* Sc2 Se1 Te2 in R-3m, #166, +1.5% shear strain between [1-100] and [11-20]: r2SCAN+rVV10 (remark: without LO-TO splitting) top zone-centre optical mode 271 cm-1
* HfPdCuSi2 in I-4m2: PBEsol mean density of states in a window of roughly ±0.2 eV centred on E_F 0.266 states/eV per atom, G_VRH 69.64 GPa, isotropic Young's modulus in the Voigt–Reuss–Hill (VRH) scheme 184.3 GPa, elastic stiffness c11 223.1 GPa, elastic stiffness c12 140.9 GPa, elastic stiffness c13 141.2 GPa
* Mo3Rh in Fm-3m: LDA ΔE_f 0.20 eV/atom
* Al3 Ir2 in I4/mmm, #139: HSE06 (remark: without LO-TO splitting) top zone-centre optical mode 425 cm-1